Calculated properties

crystal	space group	system	theory	remark	result
ZnTe	F-43m	Pt on Zn's site	DD-RSH-CAM	-	highest stable charge q 1 e; lower limit of the stable charge states -2 e
tetragonal MgZnSe2	P-4m2, #115	point defect Sb_Zn, alloy with an ordered atomic arrangement	r²SCAN+rVV10 with HSE06 band edges	-	highest stable charge q 2 e; lower limit of the stable charge states -1 e
rhombohedral Bi2Se3	-	point defect Al_i	r²SCAN+rVV10 with HSE06 band edges	a further charge may be stable; a lower state may be missing; this method missed its lab check	highest stable charge q 3 e; lower limit of the stable charge states 0.00 e
MgAl2O4 spinel	Fd-3m, #227	point defect Sn_Mg	r²SCAN with HSE06 band edges	a further charge may be stable	highest stable charge q 2 e; lower limit of the stable charge states 0.00 e
Ga7AlAs8	F-43m	Ge on Ga's site, an ordered alloy, on the 4a site with 4 As neighbours at a mean 2.46 Å	HSE06	this method missed its lab check	highest stable charge q 1 e; lower limit of the stable charge states 0.00 e
cubic GaAl3P4	P-43m, #215	point defect Ge_Al, alloy with an ordered atomic arrangement	DD-RSH-CAM	this method missed its lab check	highest stable charge q 1 e; lower limit of the stable charge states 0.00 e
zircon (ZrSiO4)	-	point defect Cr_Si	r²SCAN with HSE06 band edges	this method missed its lab check	highest stable charge q 2 e; lower limit of the stable charge states -2 e
2H-MoSe2	P63/mmc	interstitial Fe	HSE06	a lower state may be missing; this method missed its lab check	highest stable charge q 2 e